DFT results

According to GGA-PBE, the (110) surface of fluorite-type CoSi2 [Fm-3m] (5.6 Å film) (remark: doubtful: it includes the strain energy of another functional's geometry) has a surface formation energy of 1.66 J/m^2.
At the r²SCAN level, a (110)-oriented surface of zincblende aluminum arsenide [F-43m] (18.1 Å film) (remark: doubtful: it includes the strain energy of another functional's geometry) shows a surface formation energy of 0.87 J/m^2.
According to r²SCAN, the (11-20) surface of MgCdTe2 [R3m] (9.2 Å film) has a surface formation energy of 0.32 J/m^2.
According to LDA, a (11-20)-oriented surface of beta-molybdenum disilicide (6.1 Å film) (remark: doubtful: it includes the strain energy of another functional's geometry) has a surface formation energy of 2.53 J/m^2.